According to HSE06-D3(BJ)//r²SCAN+rVV10, the reaction OH* + NH3 → NH2* + H2O (surface group's replacement) on α-cristobalite SiO₂(101) with a single-silanol surface concentration of 4.9 × 10¹⁴ cm⁻² (cell area 1.63 nm²) has a lowest unoccupied level of the slab (after the step, with any gaseous product gone, relative to vacuum) of -1.30 eV.